Within r2SCAN, an O vacancy with an extra NH near the interface between amorphous InGaZnO4 and its amorphous SiO2 overlayer (structural model 2) (2.3 Å into the amorphous InGaZnO4 from interface 1) (remark: one site in one model; the passivant doesn't stay bonded at the defect; this method missed its lab check) is found to have an O–H interatomic distance, q = +3 of 0.967 angstrom, an O-H stretch harmonic vibrational frequency in the +3 charge state of 3695 1/cm, an anharmonic O-H stretch wavenumber, charge state +3 of 3506 1/cm, a harmonic O-D stretch wavenumber at charge state +3 of 2690 1/cm and an anharmonic fundamental O–²H stretch wavenumber, charge state +3 of 2589 1/cm.
a C dangling bond (backed by three C, a C on a Si site of the top layer) with added OH near the interface of SiO2 on the polar faces of 4H-SiC (model 4) (1.1 Å into the 4H-SiC from interface 1, the Si face, (0001), of 4H-SiC against SiO2) was studied in r2SCAN (remark: one site in one model; this method missed its lab check), where its O–H interatomic distance, q = 0 equals 0.967 angstrom, its O-H stretch harmonic vibrational frequency in the 0 charge state equals 3698 1/cm, its anharmonic O-H stretch wavenumber, charge state 0 equals 3509 1/cm, its harmonic O-D stretch wavenumber at charge state 0 equals 2692 1/cm and its anharmonic fundamental O–²H stretch wavenumber, charge state 0 equals 2591 1/cm.
the oxygen dangling bond (two hafnium neighbors) with added hydrogen close to the interface of amorphous HfO2 on single-layer WSe2 (1.4 Å into the amorphous HfO2 from interface 2) was studied in r²SCAN+rVV10 (remark: one site in one model; this method missed its lab check), where its O–H interatomic distance, q = 0 equals 0.967 angstrom, its O-H stretch harmonic vibrational frequency in the 0 charge state equals 3710 1/cm, its anharmonic O-H stretch wavenumber, charge state 0 equals 3514 1/cm, its harmonic O-D stretch wavenumber at charge state 0 equals 2701 1/cm and its anharmonic fundamental O–²H stretch wavenumber, charge state 0 equals 2597 1/cm.
O-deficient site (V_O) with added H close to the a-HfO2/a-InGaZn4O7 interface (1.8 Å into the amorphous HfO2 from interface 1) was studied in r2SCAN (remark: one site in one model; the passivant doesn't stay bonded at the defect; this method missed its lab check), where its O–H interatomic distance, q = +3 equals 0.975 angstrom, its O-H stretch harmonic vibrational frequency in the +3 charge state equals 3572 1/cm, its anharmonic O-H stretch wavenumber, charge state +3 equals 3374 1/cm, its harmonic O-D stretch wavenumber at charge state +3 equals 2600 1/cm and its anharmonic fundamental O–²H stretch wavenumber, charge state +3 equals 2495 1/cm.
an O vacancy with added H and F near the interface of amorphous HfO2 on amorphous InGa3Zn2O8 (0.7 Å into the amorphous InGa3Zn2O8 from interface 1) was studied in r2SCAN (remark: one site in one model; this method missed its lab check), where its O–H interatomic distance, q = +2 equals 0.987 angstrom, its O-H stretch harmonic vibrational frequency in the +2 charge state equals 3282 1/cm, its anharmonic O-H stretch wavenumber, charge state +2 equals 2949 1/cm, its harmonic O-D stretch wavenumber at charge state +2 equals 2389 1/cm and its anharmonic fundamental O–²H stretch wavenumber, charge state +2 equals 2216 1/cm.
Within r2SCAN, O vacancy with 2 added H atoms near the amorphous Al2O3/amorphous InGaZn4O7 interface (1.0 Å into the amorphous InGaZn4O7 from interface 1) (remark: one site in one model; the passivant doesn't stay bonded at the defect; this method missed its lab check) is found to have an O–H interatomic distance, q = +4 of 0.974 angstrom, an O-H stretch harmonic vibrational frequency in the +4 charge state of 3570 1/cm, an anharmonic O-H stretch wavenumber, charge state +4 of 3345 1/cm, a harmonic O-D stretch wavenumber at charge state +4 of 2599 1/cm and an anharmonic fundamental O–²H stretch wavenumber, charge state +4 of 2480 1/cm.
In-site W with added H close to the a-Al2O3/a-In3GaZn2O8 interface (2.5 Å into the amorphous In3GaZn2O8 from interface 1) was studied in r2SCAN (remark: one site in one model; its depth differs with its charge; this method missed its lab check), where its O–H interatomic distance, q = +4 equals 0.965 angstrom, its O-H stretch harmonic vibrational frequency in the +4 charge state equals 3773 1/cm, its anharmonic O-H stretch wavenumber, charge state +4 equals 3604 1/cm, its harmonic O-D stretch wavenumber at charge state +4 equals 2747 1/cm and its anharmonic fundamental O–²H stretch wavenumber, charge state +4 equals 2657 1/cm.
O-deficient site (V_O) with added H close to the a-HfO2/a-InGaZnO4 interface (1.0 Å into the amorphous InGaZnO4 from interface 1) was studied in r2SCAN (remark: one site in one model; the passivant doesn't stay bonded at the defect; this method missed its lab check), where its O–H interatomic distance, q = +3 equals 0.979 angstrom, its O-H stretch harmonic vibrational frequency in the +3 charge state equals 3491 1/cm, its anharmonic O-H stretch wavenumber, charge state +3 equals 3250 1/cm, its harmonic O-D stretch wavenumber at charge state +3 equals 2542 1/cm and its anharmonic fundamental O–²H stretch wavenumber, charge state +3 equals 2415 1/cm.
an O vacancy with added H and F near the interface of amorphous HfO2 on amorphous In3GaZn2O8 (0.5 Å into the amorphous In3GaZn2O8 from interface 1) was studied in r2SCAN (remark: one site in one model; this method missed its lab check), where its O–H interatomic distance, q = +2 equals 0.984 angstrom, its O-H stretch harmonic vibrational frequency in the +2 charge state equals 3326 1/cm, its anharmonic O-H stretch wavenumber, charge state +2 equals 3011 1/cm, its harmonic O-D stretch wavenumber at charge state +2 equals 2422 1/cm and its anharmonic fundamental O–²H stretch wavenumber, charge state +2 equals 2257 1/cm.
Within ωB97X-D3(BJ), gaseous Hacac⁺ (doublet, cation of: acetylacetone (enol)) is found to have a r(O–H) of 1.063 angstrom.
O vacancy with 2 added H atoms near the amorphous HfO2/amorphous In2O3 interface (5.4 Å into the amorphous HfO2 from interface 1) was studied in r2SCAN (remark: one site in one model; the passivant doesn't stay bonded at the defect; this method missed its lab check), where its O–H interatomic distance, q = +4 equals 1.024 angstrom, its O-H stretch harmonic vibrational frequency in the +4 charge state equals 2549 1/cm and its harmonic O-D stretch wavenumber at charge state +4 equals 1856 1/cm.
O on As's site with added H near the interface of Al2O3 on As-terminated In0.5Ga0.5As(001) (4.4 Å into the In0.5Ga0.5As from interface 1, the upper As-terminated (001) face of In0.5Ga0.5As against Al2O3) was studied in r2SCAN (remark: one site in one model; its depth differs with its charge; this method missed its lab check), where its O–H interatomic distance, q = +2 equals 0.971 angstrom, its O-H stretch harmonic vibrational frequency in the +2 charge state equals 3628 1/cm, its anharmonic O-H stretch wavenumber, charge state +2 equals 3412 1/cm, its harmonic O-D stretch wavenumber at charge state +2 equals 2641 1/cm and its anharmonic fundamental O–²H stretch wavenumber, charge state +2 equals 2527 1/cm.
V_O + 2H near the interface of a-Al2O3 on bixbyite In2O3(001) (4.7 Å into the bixbyite In2O3 from interface 1) was studied in r2SCAN (remark: one site in one model; the passivant doesn't stay bonded at the defect; this method missed its lab check), where its O–H interatomic distance, q = +4 equals 0.975 angstrom, its O-H stretch harmonic vibrational frequency in the +4 charge state equals 3514 1/cm, its anharmonic O-H stretch wavenumber, charge state +4 equals 3249 1/cm, its harmonic O-D stretch wavenumber at charge state +4 equals 2558 1/cm and its anharmonic fundamental O–²H stretch wavenumber, charge state +4 equals 2419 1/cm.
Within r2SCAN, an O vacancy with added H and F near the interface of amorphous Al2O3 on amorphous InGaZnO4 (1.5 Å into the amorphous InGaZnO4 from interface 1) (remark: one site in one model; this method missed its lab check) is found to have an O–H interatomic distance, q = +2 of 0.999 angstrom, an O-H stretch harmonic vibrational frequency in the +2 charge state of 2967 1/cm, an anharmonic O-H stretch wavenumber, charge state +2 of 2488 1/cm, a harmonic O-D stretch wavenumber at charge state +2 of 2160 1/cm and an anharmonic fundamental O–²H stretch wavenumber, charge state +2 of 1917 1/cm.
A Si dangling bond (backed by three Si, a centre of the Pb family) with added OH near the interface of Si4O5N2 layer on Si(001) (0.9 Å into the Si from interface 1) was studied in r2SCAN (remark: one site in one model; this method missed its lab check), where its O–H interatomic distance, q = 0 equals 0.966 angstrom, its O-H stretch harmonic vibrational frequency in the 0 charge state equals 3679 1/cm, its anharmonic O-H stretch wavenumber, charge state 0 equals 3474 1/cm, its harmonic O-D stretch wavenumber at charge state 0 equals 2678 1/cm and its anharmonic fundamental O–²H stretch wavenumber, charge state 0 equals 2569 1/cm.
Within ωB97X-D3(BJ), gaseous Hthd⁺ (doublet, cation of: 2,2,6,6-tetramethyl-3,5-heptanedione (enol)) is found to have a r(O–H) of 1.066 angstrom.
Within ωB97X-D3(BJ), gaseous Hthd (name: 2,2,6,6-tetramethyl-3,5-heptanedione (enol)) is found to have a r(O–H) of 1.009 angstrom.
O-deficient site (V_O) with added H close to the a-HfO2/a-SiO2 interface (1.2 Å into the amorphous HfO2 from interface 1) was studied in r2SCAN (remark: one site in one model; the passivant doesn't stay bonded at the defect; this method missed its lab check), where its O–H interatomic distance, q = +3 equals 0.973 angstrom, its O-H stretch harmonic vibrational frequency in the +3 charge state equals 3659 1/cm, its anharmonic O-H stretch wavenumber, charge state +3 equals 3488 1/cm, its harmonic O-D stretch wavenumber at charge state +3 equals 2664 1/cm and its anharmonic fundamental O–²H stretch wavenumber, charge state +3 equals 2573 1/cm.
Within r2SCAN, a Si dangling bond (backed by two Si and one O) with added OH near the interface of La-doped HfO2/SiO2 on Si(001) (0.4 Å into the Si from interface 4, the lower (001) face of Si against SiO2) (remark: one site in one model; this method missed its lab check) is found to have an O–H interatomic distance, q = 0 of 0.962 angstrom, an O-H stretch harmonic vibrational frequency in the 0 charge state of 3803 1/cm, an anharmonic O-H stretch wavenumber, charge state 0 of 3629 1/cm, a harmonic O-D stretch wavenumber at charge state 0 of 2769 1/cm and an anharmonic fundamental O–²H stretch wavenumber, charge state 0 of 2676 1/cm.
Ga-site Sn with added H close to the a-Al2O3/a-InGa3Zn2O8 interface (0.7 Å into the amorphous InGa3Zn2O8 from interface 1) was studied in r2SCAN (remark: one site in one model; this method missed its lab check), where its O–H interatomic distance, q = +2 equals 0.977 angstrom, its O-H stretch harmonic vibrational frequency in the +2 charge state equals 3448 1/cm, its anharmonic O-H stretch wavenumber, charge state +2 equals 3164 1/cm, its harmonic O-D stretch wavenumber at charge state +2 equals 2510 1/cm and its anharmonic fundamental O–²H stretch wavenumber, charge state +2 equals 2361 1/cm.
Within r2SCAN, a Si dangling bond (backed by two Si and one Ge) with added OH near the interface of HfO2/SiO2 on Si0.75Ge0.25(001) strained to Si (0.5 Å into the Si0.75Ge0.25 from interface 1, the upper (001) face of Si0.75Ge0.25 against SiO2) (remark: one site in one model; this method missed its lab check) is found to have an O–H interatomic distance, q = 0 of 0.962 angstrom, an O-H stretch harmonic vibrational frequency in the 0 charge state of 3799 1/cm, an anharmonic O-H stretch wavenumber, charge state 0 of 3623 1/cm, a harmonic O-D stretch wavenumber at charge state 0 of 2765 1/cm and an anharmonic fundamental O–²H stretch wavenumber, charge state 0 of 2672 1/cm.
an O dangling bond (backed by one Si) with added H near the interface of SiO2 on Si(111) (4.2 Å into the amorphous SiO2 from interface 1) was studied in r2SCAN (remark: one site in one model; this method missed its lab check), where its O–H interatomic distance, q = 0 equals 0.959 angstrom, its O-H stretch harmonic vibrational frequency in the 0 charge state equals 3861 1/cm, its anharmonic O-H stretch wavenumber, charge state 0 equals 3699 1/cm, its harmonic O-D stretch wavenumber at charge state 0 equals 2811 1/cm and its anharmonic fundamental O–²H stretch wavenumber, charge state 0 equals 2724 1/cm.